Calculated properties

rhombohedral Na₂InAlF₆ (R3) by DFT (r2SCAN) => quadrupole coupling size (Al) 0.877 MHz, highest NQR line (Al) 0.263 MHz
monoclinic CaCoAs₂O₇ (P2₁/c) by r2SCAN+U => nearest neighbours (As–O) 1.67 Å, nearest neighbours (Co–O) 2.01 Å, nearest neighbours (Ca–O) 2.35 Å
rhombohedral Sc₄MgAgIn₂ (R3̄m) by DFT (r2SCAN) => states at the Fermi level 0.83 per eV per atom
La3Ni7Ga2 (R-3m) by DFT (r2SCAN) => electrons per atom (filled shells, Ga 4s) 1.2, band centre from the Fermi level (filled shells, Ga 4s) -6.94 eV, electrons per atom (filled shells, Ga 4p) 2.3, band centre from the Fermi level (filled shells, Ga 4p) -3.35 eV